DFT results

We ran RPBE//rev-vdW-DF2 on HCOO adsorbed on a (111) iridium surface already carrying 1.2 ethylcyclopentadienyl ligands per square nanometer (lateral cell area: 1.61 nm²) (remark: the same calculation in rev-vdW-DF2 missed its lab check on clean surfaces; the clean surface's cell may differ in width) and found that its E_ads − E_ads(clean surface), positive if weaker is 0.10 eV.